First-principles data

Crystal, Symmetry, Method, Result
Pt₃NiSi₄, "Pm, monoclinic", WC, DOS within ~0.2 eV of EF 0.286 states/eV per atom
Nb₃IrNi₂, "Pmma, orthorhombic", PBE, ΔHf -0.27 eV per atom